Simulation summary

Compound	Symmetry	Theory	E_mix (ref. Pb2Ta2O7 and Cd2Ta2O7, both Fd-3m) [meV per atom]
Ta4PbCd3O14	R-3m	HSE06	-20.78